Ba<sub>2</sub>PdZn<sub>4</sub>Ge<sub>3</sub> [C222, orthorhombic], Cu<sub>Zn</sub> (site 3 of 3), 1 out of 12 | r2SCAN meta-GGA | lattice parameter a: 6.307 angstrom | cell length b: 6.346 angstrom | c: 10.58 angstrom | average distance from the impurity site to the 5 nearest atoms: 2.520 angstrom | ΔV/V (per-atom volumes): -0.495 %